Calculated properties

compound & space group & system & functional & DOS within ~0.4 eV of E$_{F}$ [states/eV per atom] \\
\hline
Y$_{2}$Au$_{2}$In intermetallic & P4/mbm & neutral yttrium interstitial, 30 atoms/cell & r2SCAN+SOC & 0.505 \\
Sc$_{2}$AlSi$_{2}$ (scandium aluminum silicide) & Immm & neutral aluminum vacancy defect, 40 atoms/cell & v2-sregTM & 0.500 \\